Computed values

HfTiV2O8 (hafnium titanium vanadium oxide) (space group Pm) by GGA-PBEsol → largest spin moment on one atom 0.905 μB
Pb3S2Se (space group P3m1) by PET-OMat-S (machine-learned potential) (remark: doubtful: it relaxed to a cell whose proportions differ from the given one's by over 8%; without LO-TO splitting) → highest zone-center phonon 218 cm-1